scalar-relativistic MP2 run on free pair of neutral germanium and strontium atoms, lowest electronic state found, spin-unrestricted (remark: unlike r2SCAN's) finished: N↑ − N↓ at 0.7 Å separation = 0.00
scalar-relativistic r2SCAN run on free pair of neutral carbon and rhodium atoms, lowest electronic state found, spin-unrestricted finished: N↑ − N↓ at 1 Å separation = 1, N↑ − N↓ at 1.1 Å separation = 1, N↑ − N↓ at 1.2 Å separation = 1, N↑ − N↓ at 1.3 Å separation = 1, N↑ − N↓ at 1.4 Å separation = 1
scalar-relativistic LDA run on an isolated pair of neutral Ti and Pb atoms, lowest electronic state found, spin-unrestricted (remark: unlike r2SCAN's) finished: N↑ − N↓ at 1.8 Å separation = 0.00, N↑ − N↓ at 2 Å separation = 0.00, N↑ − N↓ at 2.2 Å separation = 0.00
scalar-relativistic r2SCAN run on an isolated pair of neutral Y and Bi atoms, lowest electronic state found, spin-unrestricted finished: N↑ − N↓ at 1.4 Å separation = 2, N↑ − N↓ at 1.5 Å separation = 2, N↑ − N↓ at 1.6 Å separation = 2, N↑ − N↓ at 2.2 Å separation = 0.00, N↑ − N↓ at 2.4 Å separation = 0.00, N↑ − N↓ at 2.6 Å separation = 0.00
scalar-relativistic r2SCAN run on an isolated pair of neutral Na and Br atoms, lowest electronic state found, spin-unrestricted finished: N↑ − N↓ at 0.5 Å separation = 0.00, N↑ − N↓ at 0.6 Å separation = 0.00, N↑ − N↓ at 0.7 Å separation = 0.00, N↑ − N↓ at 0.8 Å separation = 0.00, N↑ − N↓ at 0.9 Å separation = 0.00, N↑ − N↓ at 1 Å separation = 0.00
scalar-relativistic r2SCAN run on free pair of neutral rubidium and cadmium atoms, lowest electronic state found, spin-unrestricted finished: N↑ − N↓ at 1.3 Å separation = 1, N↑ − N↓ at 1.4 Å separation = 1, N↑ − N↓ at 1.5 Å separation = 1, N↑ − N↓ at 1.6 Å separation = 1, N↑ − N↓ at 1.8 Å separation = 1, N↑ − N↓ at 2 Å separation = 1
scalar-relativistic r2SCAN run on an isolated pair of neutral P and Sb atoms, lowest electronic state found, spin-unrestricted (remark: the basis may hold a barely bound electron too tightly) finished: N↑ − N↓ at 0.4 Å separation = 2
scalar-relativistic r2SCAN run on free pair of neutral sulfur and xenon atoms, lowest electronic state found, spin-unrestricted finished: N↑ − N↓ at 2.2 Å separation = 0.00, N↑ − N↓ at 2.4 Å separation = 0.00, N↑ − N↓ at 2.6 Å separation = 2, N↑ − N↓ at 2.8 Å separation = 2, N↑ − N↓ at 3 Å separation = 2, N↑ − N↓ at 3.25 Å separation = 2
scalar-relativistic ωB97M-V run on homonuclear pair of neutral palladium atoms in isolation, lowest electronic state found, spin-unrestricted (remark: unlike r2SCAN's) finished: N↑ − N↓ at 0.7 Å separation = 2, N↑ − N↓ at 0.8 Å separation = 2, N↑ − N↓ at 1.4 Å separation = 0.00
scalar-relativistic r2SCAN run on free pair of neutral arsenic and iridium atoms, lowest electronic state found, spin-unrestricted finished: N↑ − N↓ at 0.35 Å separation = 2, N↑ − N↓ at 0.4 Å separation = 2, N↑ − N↓ at 0.45 Å separation = 2, N↑ − N↓ at 0.5 Å separation = 2, N↑ − N↓ at 0.6 Å separation = 2, N↑ − N↓ at 0.7 Å separation = 2
scalar-relativistic Hartree-Fock run on free pair of neutral ruthenium and antimony atoms, lowest electronic state found, spin-unrestricted (remark: unlike r2SCAN's) finished: N↑ − N↓ at 1.8 Å separation = 5
scalar-relativistic MP2 run on free pair of neutral argon and cadmium atoms, lowest electronic state found, spin-unrestricted (remark: the basis may hold a barely bound electron too tightly; unlike r2SCAN's) finished: N↑ − N↓ at 0.45 Å separation = 2